First-principles data

Crystal & Symmetry & Functional & Bulk modulus [GPa] & measured \\
\hline
Ti2S3 & C2/m & r2SCAN & 89 & - \\
Al2 O4 Sr1 & P2$_1$/m & PBEsol & 152 & - \\
N4 Nb1 Ti3 & Pm$\bar{3}$m & PET-OMAD-S (machine-learned potential) & 275 & - \\
O6 Pb1 Sr1 Te1 & P312 & PBEsol & 86 & - \\
Na2 Se4 Si1 Zn1 & I$\bar{4}$2m & N12 & 30 & - \\
Ag3 La2 Sc1 & P4/mmm & PBEsol & 64 & - \\
Ra4Sr2Se3S3 & C2 & PET-MAD-S 1.6+D3(BJ) (machine-learned potential) & 45 & - \\
KMg4As3 & P4/mmm & PBEsol & 28 & - \\
B2 Fe1 Mn1 & Amm2 & PBEsol & 292 & - \\
Ag1 As4 Li3 Sr4 & Imm2 & PBEsol & 46 & - \\
LaCdZnAl2 & I-4m2 & PET-MAD-S 1.6 (machine-learned potential) & 77 & - \\
Br2 Ca1 I4 Th1 & C2 & PET-MAD-S 1.6+D3(BJ) (machine-learned potential) & 12 & - \\
Cu1 P2 Sc6 & P$\bar{6}$2m & PET-OMat-S (machine-learned potential) & 83 & - \\
Ga2 Mg1 S4 & P$\bar{4}$2m & SOGGA & 48 & - \\
Be3 Hg1 S3 Se1 & R3m & PET-OMAD-S (machine-learned potential) & 75 & - \\
Cu2 Ge1 La2 Mg2 Si3 & C2 & PBEsol & 86 & - \\
Zr4FeNi & P4/mmm & PBEsol & 127 & - \\
Al1 Ba2 Cu1 & R3m & PBEsol & 12 & - \\
CdAlSiN3 & P21 & HSEsol & 210 & - \\
CuSn3O4 & Amm2 & rVV10 & 35 & - \\
Gd2Cu2GeSn & P-6m2 & PBEsol & 85 & - \\
Ge1 Ir1 & P2$_1$3 & HSE06 & 239 & - \\
H1 K1 Na1 P1 & P3m1 & PBEsol & 19 & - \\
c-BN & - & r2SCAN & 391 & bulk modulus = 400 GPa (cubic) \\